Simulation summary

Formula & Symmetry & System & Method & Remark & Result \\
\hline
diamond cubic Si & #227 & Al_i defect, charge state +2, 1 unpaired electron, free-carrier scattering neglected, defect concentration 1 × 10²⁰ cm⁻³ & PBEsol (partly with r2SCAN force constants) + T-matrix and Boltzmann transport & the same calculation in r2SCAN missed its lab check on dopants that give free carriers; leaves out scattering by the defect's spin or reorientation & mean phonon-defect scattering rate from the force-constant change alone (1 THz) 0.012 ns⁻¹; mean phonon-defect scattering rate from the force-constant change alone (1.5 THz) 0.070 ns⁻¹; mean phonon-defect scattering rate from the force-constant change alone (2 THz) 0.32 ns⁻¹; mean phonon-defect scattering rate from the force-constant change alone (3 THz) 17 ns⁻¹; mean phonon-defect scattering rate from the force-constant change alone (4 THz) 37 ns⁻¹; mean phonon-defect scattering rate from the force-constant change alone (6 THz) 66 ns⁻¹ \\
wurtzite ZnO & - & Fe_i defect, 1 × 10^20 defects per cm^3, each with charge +3 and 5 unpaired electrons, no phonon scattering by free carriers & PBEsol (partly with r2SCAN force constants) + T-matrix and Boltzmann transport & the same calculation in r2SCAN missed its lab check on dopants that give free carriers; the defect's scattering is probably a little low; leaves out scattering by the defect's spin or reorientation; the longest shear waves are probably too slow & mean phonon-defect scattering rate from the force-constant change alone (0.5 THz) 0.19 ns⁻¹; mean phonon-defect scattering rate from the force-constant change alone (1 THz) 2.6 ns⁻¹ \\